Computed values

Compound & Symmetry & Theory & Result \\
\hline
In3Se4 & C2/m & r2SCAN+rVV10 & C$_{11}$ 75.2 GPa; C$_{12}$ 31.2 GPa; C$_{13}$ 34.0 GPa; C$_{22}$ 91.7 GPa; C$_{23}$ 29.3 GPa; C$_{33}$ 83.2 GPa \\
ScTaP & Pnma, orthorhombic & r2SCAN & C$_{44}$ 123 GPa; C$_{55}$ 83.8 GPa; C$_{66}$ 126 GPa \\
RbGdP$_{4}$O$_{12}$ & P2$_{1}$/c, monoclinic & r2SCAN & C$_{44}$ 51.5 GPa; C$_{55}$ 34.1 GPa; C$_{66}$ 40.9 GPa; C$_{15}$ -6.9 GPa; C$_{25}$ -14.8 GPa; C$_{35}$ -10.8 GPa \\
Rh$_{3}$IrB$_{3}$ & R-3, rhombohedral & r2SCAN & C$_{15}$ 13.6 GPa \\
CrGeSe$_{3}$ & R-3, rhombohedral & r2SCAN+rVV10 & C$_{15}$ -4.8 GPa \\
rubidium strontium orthophosphate & Pnma, orthorhombic & r2SCAN & C$_{11}$ 134 GPa; C$_{12}$ 38.3 GPa; C$_{13}$ 25.2 GPa; C$_{22}$ 117 GPa; C$_{23}$ 50.1 GPa; C$_{33}$ 106 GPa \\
KSe$_{3}$ & C2, monoclinic & r2SCAN+rVV10 & C$_{11}$ 26.8 GPa; C$_{12}$ 3.3 GPa; C$_{13}$ 12.5 GPa; C$_{22}$ 34.0 GPa; C$_{23}$ 10.2 GPa; C$_{33}$ 28.1 GPa \\
NbCr$_{2}$ & P6$_{3}$/mmc, hexagonal & r2SCAN & C$_{11}$ 349 GPa; C$_{12}$ 199 GPa; C$_{13}$ 180 GPa; C$_{33}$ 305 GPa; C$_{44}$ 51.6 GPa \\